DFT results

Compound	Symmetry	System	Theory	Theoretical band gap [eV]
cubic Rb2HgTe	Fm-3m	on the lattice of K2HgTe	DD-PBE0	2.73